Q: What does PBE0-D3(BJ) on r²SCAN+rVV10 geometries give for the reaction Al-O + HBr → Al-Br + H-O of one molecule with one Al-O bond in glassy Al3O3N (one site selected as typical, initial bond length 1.79 Å, attacked Al linked to 2 O and 2 N, leaving-group O to 3 Al at 119° and 139° to the bond being broken) (remark: a learned potential made the glass; the molecule falls apart with no barrier)?
A: The calculated Γ-point electronic gap of the cell in the reaction's final state is 5.30 eV.

Task: estimate the r²SCAN+rVV10 result for SiH(NMe2)3 adsorbed on Ge(100)-(2×1), with one OH and one H on each dimer, and every OH on the same side of the row (non-dissociative adsorption, θ = 0.78 nm⁻²) (remark: at best metastable, as a reacted form is lower in r2SCAN+rVV10).
Answer: deformation energy of the substrate 0.14 eV, E(adsorbate in adsorbed geometry) − E(relaxed free adsorbate) 0.09 eV, adsorbate-surface interaction energy relative to the deformed fragments -1.07 eV and nonlocal dispersion component of E_ads -0.50 eV

Task: estimate the rev-vdW-DF2 result for a bilayer of GaSe-type GaInS2 (S-In-Ga-S from the bottom) on GaSe-type GaInS2 (S-Ga-In-S from the bottom) sliding from AbbA BaaB to AbbA CbbC stacking (stacking written from the bottom layer up, anion sites capitalized) (remark: not checked against measurements).
Answer: cell parameter a (kept at the isolated-layer value) 3.734 Å and peak interlayer shear stress (out of AbbA BaaB stacking) 278 MPa

Q: What does r²SCAN with HSE06 band edges give for Rh(Ga) in zinc blende GaP in F-43m (remark: such peaks were too low in GaN)?
A: The vertical emission energy for radiative hole capture by the -1 state is 1.12 eV.

Q: What does rev-vdW-DF2 give for the reaction SiCl3CH3* → SiCl2CH3* + Cl* on Ni/Si-terminated NiSi(010) (axes b < a < c)?
A: The d(Si–Cl) at the transition state for the bond being cleaved is 2.33 Å, the imaginary frequency of the transition state (magnitude, rigid slab) is 123 cm^-1, the net Bader charge of the adsorbate at the transition state is -0.35 e and the ZPE difference between transition state and initial state is -0.03 eV.

Q: What does ωB97X-D3(BJ) give for the homogeneous gas-phase silylation step Ti(CH3)Cl3 + SiH2Cl2 → Ti(SiHCl2)(CH3)Cl2 + HCl?
A: The first reactant's reacting Ti–Cl bond length is 2.17 Å, the Mayer bond index for the Ti-Cl bond that reacts in the first reactant is 1.15, the q(Ti) (Hirshfeld, reactant 1) is 0.45 e, the H–Si interatomic distance for the bond undergoing reaction in the second reactant is 1.47 Å and the Mayer bond order of the reacting H-Si bond in the second reactant is 0.94.

Task: estimate the HSE06 on r²SCAN geometries result for an H atom (neighbours In at 1.69 Å (which has 4 O); nearest O at 2.07 and 2.71 Å) at an O vacancy holding one H (charge -1; as H on metal; the missing O was bonded to 2 In and 2 Ga; nearest metals Ga at 1.6 Å, Ga at 1.7 Å, In at 2.5 Å, In at 2.9 Å and In at 3.5 Å) in amorphous mixed oxide of indium, gallium and zinc in the atomic proportions 3:2:1 (remark: such values missed their lab check, which had only other elements; a learned potential made the glass; metals trap two of the electrons, and in HSE06 such forms are almost never as stable as charge +1; includes a lasting rearrangement of the glass).
Answer: ²H quadrupolar coupling constant (C_Q) 0.069 MHz and asymmetry parameter η of the electric field gradient tensor 0.06

Task: estimate the HSE result for substitutional vanadium on the Al site in wurtzite AlN in P63mc (charge +1, spin 1/2, about Cs symmetry, nucleus: Al with 4 N at 1.87 to 1.93 Å, 3.07 Å from the atom with the most spin, mean of 2 alike) (remark: sensitive to the k-mesh; the isotropic part lacks core polarization).
Answer: ²⁷Al isotropic hyperfine coupling constant 14.3 MHz and ²⁷Al dipolar hyperfine coupling b (A∥ = a_iso + 2b) 1.28 MHz

Q: What does HSE06 on r²SCAN geometries give for an O atom (bonded to 3 Ga; to 3 Ga and 1 Zn without the defect; 2.11 Å from the defect) at interstitial H (charge -1; as a hydroxyl; nearest metals Zn at 2.3 Å, Ga at 2.3 Å, In at 2.5 Å, Ga at 2.8 Å and Ga at 3.0 Å) in amorphous mixed oxide of indium, gallium and zinc in the atomic proportions 1:4:1 (remark: such values missed their lab check; a learned potential made the glass; metals trap two of the electrons, and in HSE06 such forms are almost never as stable as charge +1)?
A: The nuclear quadrupole coupling constant C_Q of ¹⁷O is 4.79 MHz.

Task: estimate the GGA-PBEsol result for interstitial fluorine at the (112)/[1-10] symmetric tilt boundary in WSi2 (C11b structure) (0.82 nm² per solute atom) (remark: not checked against measurements; on the faces it's nearly two separate defects).
Answer: Rice-Wang change in work of separation per solute atom, solute left in its as-cleaved position (negative if embrittling) -3.15 eV

Task: estimate the rev-vdW-DF2 result for an ordered monolayer of C6H6O (R-OH → RO* + H*, R = phenyl, H* on a surface anion) on bare rutile SnO2(110) (molecules packed at 3.11 per nm², 2 to a cell) (remark: this kind of calculation missed its lab check; sensitive to the slab's thickness; such tilts were far too large).
Answer: avg. tail tilt vs. surface normal 43.5 deg

Q: What does PBEsol ΔSCF on r²SCAN+rVV10 geometries give for a C atom (in C4H13N2OTi; bonded to 3 H and N; C-N 1.44 Å; one of 2 alike) of the adsorbed product of the step O-Ti(NMe2)3* + H2O → O-Ti(NMe2)2(OH)* + HNMe2 (earlier: Ti(NMe2)4 binds at O-H and loses NMe2 as HNMe2) on a-Ta2O5 (4.7 OH/nm²) (areal coverage of 0.79 per square nanometer) (remark: its lab check passed, but had no case like this; one small patch, and a learned potential made the glass; the surface is metastable, as it has a lower form; the product may have lower forms)?
A: The C 1s core-level binding energy (CLBE, from the surface's pre-adsorption vacuum level, aligned to one measured peak) is 290.53 eV.

Task: estimate the PBEsol ΔSCF on r²SCAN+rVV10 geometries result for a C atom (in C6H18HfN3; bonded to 3 H and N; one of 6 alike) of the adsorbed product of the step O-H* + Hf(NMe2)4 → O-Hf(NMe2)3* + HNMe2 on OH-terminated m-ZrO2(-111) (4.5 bridging OH nm⁻²) (areal coverage of 0.75 per square nanometer) (remark: not checked against measurements; the product may have lower forms).
Answer: core-level C 1s binding-energy shift relative to C bonded to 3 H and N in gaseous Hf(NMe2)4, a mean over 8 such atoms -0.86 eV

Q: What does r²SCAN molecular dynamics give for one impact of a neutral 50 eV Ar atom on fluorinated monoclinic HfO2(-111), with 18.3 F per nm² (incident at 75° from the normal, on a line that passes 0.66 Å from F 1.8 Å above the top and 1.29 Å from F 1.0 Å above the top, slab at 0 K) (remark: one trajectory, not a mean)?
A: The kinetic energy of the remaining atoms at the end of the simulation (406 fs) is 5.77 eV, the final ΔE_pot (t = 406 fs) is 6.67 eV and the energy lost to the surrounding solid (modeled as damping) by the end of the simulation at 406 fs is 8.59 eV.

Task: estimate the HISS result for Fe(i) in alpha-Al2O3 (total magnetic moment 2 μB for q = +4 and 1 μB for q = +3) (remark: an unsure charge correction; such values missed their lab check).
Answer: vertical emission energy for recombination of a conduction band electron with the defect in charge state +4 7.96 eV and vertical optical ionization energy, hole to the valence band, initial charge state +4 1.49 eV

Task: estimate the rev-vdW-DF2 result for Pt(CO) adsorbed on Pt(111).
Answer: minimum Pt-Pt bond length between adsorbate and surface 2.59 Å, Pt-C bond length of the adsorbed species 1.85 Å and C-O bond length of the adsorbed species 1.15 Å